formula & system & theory & remark & core-level Ir 4f7/2 binding energy (from the Fermi level, calibrated to one measured line) [eV] & core-level Ir 4f7/2 binding-energy shift (relative to the substrate's own line) [eV] \\
\hline
p(2×2)-O/Ir(111) (0.25 ML, fcc hollow) & surface Ir atom (bonded to H and 9 Ir; 1.2 Å below the adsorbate-free surface's top heavy atom) beside reacted HCHO (split into CHO (on Ir and O) and H (on Ir)), coverage 0.98 × 10¹⁴ cm⁻² & PBEsol ΔSCF on r²SCAN+rVV10 geometries & other products may be lower & 60.65 & -0.16 \\